{"formula": "Cr2SeS3", "sg": "P3m1, trigonal", "xc": "r²SCAN+rVV10", "mean force-constant self-term for Cr [N/m]": 261, "mean force-constant self-term for Se [N/m]": 146, "mean force-constant self-term for S [N/m]": 161}
{"formula": "Tb(SeO3)Cl", "sg": "Pnma", "xc": "r2SCAN", "mean force-constant self-term for Tb [N/m]": 217, "mean force-constant self-term for Se [N/m]": 548, "mean force-constant self-term for Cl [N/m]": 55, "mean force-constant self-term for O [N/m]": 237}
{"formula": "GaPSe3S", "sg": "P1, triclinic", "xc": "r²SCAN+rVV10", "mean force-constant self-term for Ga [N/m]": 160, "mean force-constant self-term for P [N/m]": 302, "mean force-constant self-term for Se [N/m]": 135, "mean force-constant self-term for S [N/m]": 153}
{"formula": "SmBS3", "sg": "Pna21, orthorhombic", "xc": "r2SCAN", "mean force-constant self-term for Sm [N/m]": 111, "mean force-constant self-term for B [N/m]": 295, "mean force-constant self-term for S [N/m]": 168}
{"formula": "DyPdPb", "sg": "P-62m, hexagonal", "xc": "r2SCAN", "mean force-constant self-term for Dy [N/m]": 84, "mean force-constant self-term for Pd [N/m]": 74, "mean force-constant self-term for Pb [N/m]": 112}
{"formula": "BaY6Si3B6O24F2", "sg": "P3m1, trigonal", "xc": "r2SCAN", "mean force-constant self-term for Ba [N/m]": 95, "mean force-constant self-term for Y [N/m]": 242, "mean force-constant self-term for Si [N/m]": 731, "mean force-constant self-term for B [N/m]": 489, "mean force-constant self-term for O [N/m]": 335, "mean force-constant self-term for F [N/m]": 83}
{"formula": "type-II clathrate Si", "sg": "Fd-3m", "xc": "r2SCAN", "mean force-constant self-term for Si [N/m]": 208}
{"formula": "Ba5SrO6", "sg": "C2/m, monoclinic", "xc": "r2SCAN", "mean force-constant self-term for Ba [N/m]": 88, "mean force-constant self-term for Sr [N/m]": 95, "mean force-constant self-term for O [N/m]": 58}